First-principles data

formula, theory, remark, result
tetragonal BPO4(100) on a tetragonal InGaSb2(100) [zincblende (110)] substrate, r2SCAN+rVV10, -, interfacial work of separation 0.79 J m⁻²; minimum interfacial distance 1.94 Å; interface dipole (ID) 1.84 eV
"In0.25Al0.3125Ga0.4375N/In0.25Al0.75N heterojunction, strained to ZnO (0001)", HSE06 with spin–orbit coupling, this method failed a lab check: barrier for holes, valence band step from In0.25Al0.75N to In0.25Al0.3125Ga0.4375N 0.234 eV
cubic YNiBi(110) on a monoclinic Cu2GeSe3(010) substrate, r2SCAN+rVV10, -, interfacial work of separation 1.54 J m⁻²; minimum interfacial distance 2.24 Å; interface dipole (ID) -1.07 eV
cubic LaB6(111) on a C40 TaGe2(0001) substrate, r2SCAN+rVV10, -, interfacial work of separation 2.19 J m⁻²; minimum interfacial distance 2.22 Å; contact potential difference Φ(LaB6) − Φ(TaGe2) -0.53 eV
monoclinic HfZrO4(001) on a cubic TaC(100) substrate, r2SCAN+rVV10, an idealized interface; this method failed its lab check, relaxed-ion A/C of the interface 0.1 m²/F; static EOT adder with relaxed ions 0.0 Å
Nb–AlGaAs2(110) interface, r2SCAN with HSE06 band edges, this method failed a lab check: a barrier's change between two contacts on one III–V crystal; this method failed a lab check: a barrier's change between two nitrides or other such compounds on Si or Ge, electron barrier height 0.64 eV; hole barrier height 1.10 eV
cubic GaN(110)/monoclinic HfS3(001) stack, r2SCAN+rVV10 with HSE06 band edges, -, valence band step from HfS3 to GaN 0.52 eV; conduction band step from HfS3 to GaN 1.58 eV
cubic GaAs(110)/zircon-type HfSiO4(101) stack, r2SCAN+rVV10 with HSE06 band edges, -, valence band step from HfSiO4 to GaAs 2.56 eV; conduction band step from HfSiO4 to GaAs -3.42 eV
"tetragonal HgCdTe2(001) [zincblende (100)] on a tetragonal CdZnTe2(001) [zincblende (100)] substrate, fit 2", r2SCAN+rVV10, -, interfacial work of separation 1.50 J m⁻²; minimum distance across the interface 2.65 Å; interfacial dipole step Δ_dip -0.05 eV
tetragonal HgCdTe2(100) [zincblende (110)] on a cubic GaP(110) substrate, r2SCAN+rVV10, -, interfacial work of separation 0.65 J m⁻²; minimum interfacial distance 2.42 Å; interface dipole (ID) -0.37 eV
Fm-3m InTe(110) on I4mm BaSrTi2O6(100) [perovskite (110)], r2SCAN+rVV10 with HSE06 band edges, this method failed a lab check: a barrier's change between two metals on one substrate, electron barrier height 0.20 eV; hole barrier height 3.11 eV
trigonal La2O3(0001)/orthorhombic YF3(101) stack, r2SCAN+rVV10 with HSE06 band edges, -, valence band step from YF3 to La2O3 3.79 eV; conduction band step from YF3 to La2O3 -1.25 eV
α-Ti3AlC2(0001) on a PbFCl-type NdOCl(001) substrate, r2SCAN+rVV10, -, minimum interfacial distance 2.46 Å; interface dipole (ID) 1.37 eV
ScRh3–GaN(000-1) interface, r2SCAN meta-GGA, -, areal energy density of the interface 0.69 J m⁻²
cubic Ba2MgWO6(111)/tetragonal CdAs2(110) stack, r2SCAN+rVV10 with HSE06 band edges, -, valence band step from CdAs2 to Ba2MgWO6 -1.92 eV; conduction band step from CdAs2 to Ba2MgWO6 1.46 eV
MgAu–AlN(0001) interface, r2SCAN meta-GGA, -, areal energy density of the interface 1.80 J m⁻²
"BaZr0.5Ti0.5O3/KNbO3 heterojunction, strained to BaZr0.5Ti0.5O3 (001)", a dielectric-dependent hybrid with spin–orbit coupling, -, valence band step from KNbO3 to BaZr0.5Ti0.5O3 -0.334 eV; calculated bandgap of BaZr0.5Ti0.5O3 4.082 eV; calculated bandgap of KNbO3 2.696 eV
PtSn2 on 3C-SiC(001), r2SCAN meta-GGA, -, areal energy density of the interface 1.28 J m⁻²
rhombohedral Ti2O3(0001) deposited on cubic SrO(100), r2SCAN+rVV10 with HSE06 band edges, this method failed a lab check: a barrier's change between two metals on one substrate, electron barrier height 1.72 eV; hole barrier height 3.05 eV
NbCr2 on AlGaN2(0001), r2SCAN meta-GGA, -, areal energy density of the interface 0.93 J m⁻²
tetragonal InGaAs2(100) [zincblende (110)] on an orthorhombic InBr(010) substrate, r2SCAN+rVV10, -, interfacial work of separation 0.41 J m⁻²; minimum interfacial distance 2.70 Å; interface dipole (ID) 0.61 eV
cubic Ir(111) on an orthorhombic MgB7(011) substrate, r2SCAN+rVV10, this method failed a lab check: work of separation, interfacial work of separation 4.19 J m⁻²
hexagonal perovskite Ba5Ta4O15(0001) on a trigonal BaMg2Bi2(0001) substrate, r2SCAN+rVV10, -, interfacial work of separation 0.67 J m⁻²; minimum interfacial distance 2.09 Å; interface dipole (ID) -2.48 eV
hexagonal Hf(10-11) on a layered LiNbO2(0001) substrate, r2SCAN+rVV10, this method failed a lab check: work of separation, interfacial work of separation 0.81 J m⁻²
orthorhombic Zr3AlN(010) on an orthorhombic Sr2Ta2O7(010) substrate, r2SCAN+rVV10, -, minimum interfacial distance 2.08 Å; interface dipole (ID) 1.04 eV
"GaAs/In0.1875Ga0.8125As0.4375P0.5625 heterojunction, strained to GaAs (001)", HSE06 with spin–orbit coupling, -, conduction band step from GaAs to In0.1875Ga0.8125As0.4375P0.5625 0.130 eV; valence band step from In0.1875Ga0.8125As0.4375P0.5625 to GaAs 0.216 eV; calculated bandgap of GaAs 1.304 eV; calculated bandgap of In0.1875Ga0.8125As0.4375P0.5625 1.650 eV
cubic YIr2(110) deposited on orthorhombic Rb2ZnCl4(010), r2SCAN+rVV10 with HSE06 band edges, this method failed a lab check: a barrier's change between two metals on one substrate, electron barrier height 1.88 eV; hole barrier height 4.08 eV
"Cd0.0625Zn0.9375O/Mg0.375Zn0.625O heterojunction, strained to GaN (10−10)", HSE06 with spin–orbit coupling, this method failed a lab check: barrier for holes, valence band step from Mg0.375Zn0.625O to Cd0.0625Zn0.9375O 0.405 eV
orthorhombic KCuO2(010)/tetragonal CuInSe2(110) stack, r2SCAN+rVV10 with HSE06 band edges, -, valence band step from CuInSe2 to KCuO2 0.00 eV; conduction band step from CuInSe2 to KCuO2 2.20 eV
tetragonal ZnSnP2(110)/tetragonal CdSnP2(110) stack, r2SCAN+rVV10 with dielectric-dependent hybrid r2SCAN band edges, not checked against measurements, valence band step from CdSnP2 to ZnSnP2 0.03 eV; conduction band step from CdSnP2 to ZnSnP2 0.52 eV
Mo0.5W0.5Te2 on InSe, r2SCAN+rVV10 with HSE06 band edges, -, conduction band step from InSe to Mo0.5W0.5Te2 0.390 eV
trigonal SiO2(01-11)/sillenite Bi12GeO20(100) stack, r2SCAN+rVV10 with HSE06 band edges, -, valence band step from Bi12GeO20 to SiO2 -1.37 eV